Calculated properties

Crystal, Space group, Case, Functional, Remark, Isotropic ²⁵Mg hyperfine coupling a [MHz], Axial ²⁵Mg hyperfine coupling b (A∥ = a + 2b) [MHz]
rock-salt magnesia, -, "Ti_{Mg}–Ga_{Mg} complex, charge -1, spin 1, about C2v symmetry, nucleus: Mg with 6 O at 2.10 to 2.15 Å, 2.87 Å from the atom with the most spin, mean of 4 alike", PBEsol on HSE06 geometries, the isotropic part lacks core polarization, -0.04, -0.26
HfO2, Pca21, "Mg on Hf's site next to a vacancy of O, charge -1, spin 1/2, on the O site with 3 Hf at a mean 2.10 Å, about C1 symmetry, nucleus: Mg with 6 O at 2.10 to 2.47 Å, part of the defect, 3.95 Å from the atom with the most spin", PBEsol on HSE06 geometries, the electron may be partly the host's own; the isotropic part lacks core polarization, -15.3, -0.88
β-silicon nitride, -, "Ti_{Si}–Mg_{Si} complex, charge -1, spin 1/2, about C1 symmetry, nucleus: Mg with 4 N at 1.93 to 2.02 Å, part of the defect, 2.02 Å from the atom with the most spin", DD-PBE0 on HSE06 geometries, the isotropic part lacks core polarization, 2.74, -0.17